First-principles data

| Crystal | Symmetry | System | Method | Minimum energy found with respect to the nearest pair for charge -1 and defect–defect distance 5.67 Å [eV] |
|---|---|---|---|---|
| zincblende GaAs | F-43m | N_As–Si_As complex | r²SCAN | 0.04 |